When an O atom (bonded to 2 In and 2 Ga at 2.02 to 2.24 Å) in InGaZnO4 (amorphous, low density, 5.24 g/cm³) (defect-free, melt-quenched sample 3) is calculated with HSE06 on r2SCAN geometries (remark: such values missed their lab check; a learned potential made the glass), the quadrupole coupling C_Q of ¹⁷O is -3.23 MHz.
When a lithium dopant on a gallium site in hexagonal gallium(III) nitride (charge 0, spin 1, about Cs symmetry, nucleus: Ga with 4 N at 1.94 to 1.95 Å, 3.54 Å from the atom with the most spin) is calculated with DFT-HSE06 (remark: the isotropic part lacks core polarization), the isotropic ⁶⁹Ga hyperfine coupling a is -6.20 MHz and the axial ⁶⁹Ga hyperfine coupling b (A∥ = a + 2b) is 0.25 MHz.
We ran transition-state theory on ωB97M-V//r2SCAN+rVV10 on the reaction [C4H10O3Si]H* + Ru(EtCp)2 → [C4H10O3Si]Ru(EtCp)* + EtCpH (Ru(EtCp)2 = bis(ethylcyclopentadienyl)ruthenium) at a full inhibitor layer of butyltrihydroxysilane (bound by Si(nBu)(OH)3 → SiC4H11O3* + H*; 2.8 per nm²), less one molecule per cell, on amorphous SiO2 with a methylated surface, used as a model of SiOCH, having 2.8 Si-CH3 and 1.4 OH per square nanometer (1.45 nm² slab cell, gas phase at 10 Pa) (remark: not checked against measurements; an unconfirmed saddle; one patch of a glass that a learned potential made; the slab may have a lower form; with estimated vibrations) and found that its Arrhenius activation energy of the reaction from the adsorbed state (250 °C) is 1.94 eV, its log10 of the rate constant of the reaction from the adsorbed state in s⁻¹ (250 °C) is -5.8, its log10 of the reverse rate constant in s⁻¹ (250 °C) is 9.0 and its log10 of the reaction probability per collision (250 °C) is -15.8.
When gadolinium-doped wurtzite Al0.83Sc0.17N (4.17% of cation sites) (unstressed, one Al38Sc8Gd2N48 SQS, uniform polarity inversion across the flat-layer hexagonal state) is calculated with HSE06 on r2SCAN+rVV10 geometries (remark: not checked against measurements), the switching barrier is 168.9 meV per formula unit.
We ran DFT-r2SCAN on a Ga atom (bonded to 5 O; to 4 O without the defect; 3.11 Å from the defect) at an O vacancy (charge +2; the missing O was bonded to 1 In and 2 Ga; nearest metals Ga at 2.3 Å, Ga at 2.4 Å, In at 2.4 Å, Ga at 3.1 Å and Ga at 3.1 Å) in non-crystalline In-Ga oxide of metal composition In:Ga = 2:1 (remark: not checked against measurements; a learned potential made the glass; the structure isn't a minimum in HSE06; includes a lasting rearrangement of the glass; without the cell's charged background, about 0.2 eV higher per unit of positive charge; with the core hole its sign may differ) and found that its initial-state Ga 1s binding-energy shift (relative to its element's mean in the defect-free film) is 0.38 eV and its initial-state Ga 1s binding-energy shift (relative to the same atom without the defect) is 0.30 eV.
We ran HSE06 on r2SCAN+rVV10 geometries on wurtzite AlN with B on 8.33% of the cation sites ((0001) film at -2% biaxial strain, one quasi-random Al44B4N48 cell, lowest unconstrained path found for polarization reversal in 48 formula units) and found that its calculated band gap (at the transition state) is 5.46 eV.
When an N atom (bonded to 3 F, and to Mo of the surface) of intact adsorbed NF3 on adsorbate-free Mo (110) facet (coverage = 0.89/nm2) is calculated with RPBE ΔSCF on r2SCAN+rVV10 geometries (remark: not checked against measurements; at best metastable, as a reacted form is lower), the core-level N 1s binding-energy shift (relative to N bonded to 3 F in gaseous NF3, after adding the adsorbate-free surface's work function) is -4.98 eV.
We ran HSE06//r2SCAN+rVV10 on the reaction O(surface) + 2 HF(g) → 2 F(surface) + H2O(g) on rearranged form of fluorinated β-Ga2O3(010), with terminal F and bridging F, after replacing 1.5 O per nm² by 2 F each (simulation cell with a 1.37 nm² cross-section parallel to the surface) (remark: not checked against measurements) and found that its mean reaction energy (from zero up to this coverage) is -0.81 eV and its mean reaction energy (from 0.7 per nm² up to this coverage) is -1.16 eV.
When the gas-phase reaction Rh(C2H4)2(acac) → Rh(C2H4)(acac) + C2H4 (acac: acetylacetonate) is calculated with r2SCAN-D4//PBE0-D3(BJ) (remark: not checked against measurements), the reaction enthalpy at 298 K is 190.0 kJ/mol.
We ran r2SCAN+rVV10 on a wurtzite Al0.67Sc0.33N(0001) thin-film capacitor with its top and bottom Pt(111) electrodes shorted together (8 cation planes thick, ordered alloy with zigzag chains of the rarer cation, at -1% biaxial strain, fcc Pt strained to fit the film, abrupt single-domain model, planes counted from the interface that the polarization points away from) (remark: not checked against measurements) and found that its out-of-plane polar cation-anion offset in cation plane 1 is 0.45 Å, its out-of-plane polar cation-anion offset in cation plane 2 is 0.55 Å, its out-of-plane polar cation-anion offset in cation plane 3 is 0.55 Å, its out-of-plane polar cation-anion offset in cation plane 4 is 0.55 Å, its out-of-plane polar cation-anion offset in cation plane 5 is 0.55 Å and its out-of-plane polar cation-anion offset in cation plane 6 is 0.54 Å.
When an O atom (bonded to 1 In and 3 Zn; 2.61 Å from the defect) at an O vacancy (charge 0; the missing O was bonded to 1 In, 1 Ga and 2 Zn; nearest metals Ga at 1.6 Å, In at 1.7 Å, Zn at 2.4 Å, Zn at 2.5 Å and Zn at 3.5 Å) in amorphous phase of In-Ga-Zn-O with 4:1:1 cation stoichiometry is calculated with LAK on r2SCAN geometries (remark: such values missed their lab check; a learned potential made the glass), the quadrupole coupling C_Q of ¹⁷O is -1.46 MHz.
We ran DD-PBE0 on r2SCAN+rVV10 geometries on indium-doped TiO2 anatase with interstitial hydrogen (2 In in place of Ti and 2 H_int in 8 formula units) (minimum-energy configuration among those examined, symmetry P1, at zero applied stress) (remark: not checked against measurements) and found that its calculated band gap is 3.74 eV.